DFT-r2SCAN gives monoclinic O<sub>9</sub>Rb<sub>2</sub>Si<sub>4</sub> [P2<sub>1</sub>/m] a calculated direct band gap of 4.76 eV.

DFT-r2SCAN gives rhombohedral C<sub>8</sub>Ti<sub>5</sub>W<sub>3</sub> [R-3m] a G-modulus of 219 GPa and a tensile modulus of 533 GPa.

DFT-r2SCAN predicts that Ti4Zn2O [C2/m] has a maximum local magnetic moment of 0.42 Bohr magnetons, a net magnetization of 0.00 T, a spin polarization ratio at the Fermi energy (absolute value) of 0.00 % and a min(E<sub>non</sub>-FM) − E<sub>FM</sub> of -12 meV per magnetic atom.

In experiments on AgNO3 (Pbca), the formation enthalpy is -29.4 kcal/mol (291 K). r2SCAN+rVV10 predicts that rhombohedral silver(I) nitrate [R3c] has a heat of formation of -0.34 eV/atom.